Calculated properties

compound  system  method  remark  result
unsupported w-GaN(0001) film (P6_3mc, 7 cation layers)  2×2 lateral cell, 3 adsorbed OH⁻ on the positive polar face and 3 H⁺ on the negative one, 1 Al on Ga sites per 35 Å² in the central layers of the film  r²SCAN+rVV10  not checked against measurements  solution energy (taking up wurtzite AlN and giving off wurtzite GaN) 0.039 eV per Al
antipolar Pbca ZrO2 (001) slab in vacuum (6 cation layers)  indexed with a = 10.1 Å, b = 5.3 Å, c = 5.1 Å, clean slab, 2 Zr replaced by Al in the middle layers, with 1 O vacancy, per 53 Å² cell  LDA on r²SCAN+rVV10 geometries  not checked against measurements; the doped film is only metastable; includes a rearrangement of a face  Al incorporation energy with corundum as the source and monoclinic ZrO2 as the sink 1.507 eV per Al; absolute value of the change in the vacuum potential jump on dopant incorporation 0.32 eV
a free-standing (110) film of 6 cation layers cut from rutile (P42/mnm) TiO2  2×1 cell, bare, doped with 2 Al for Ti and 1 O vacancy per 38 Å² cell, dopants in the second cation layer  PBEsol on r²SCAN+rVV10 geometries  not checked against measurements  solution energy (taking up corundum and giving off rutile TiO2) 0.944 eV per Al; change in the vacuum level difference across the slab relative to the undoped slab (surface closer to the dopants minus surface farther away) 0.50 eV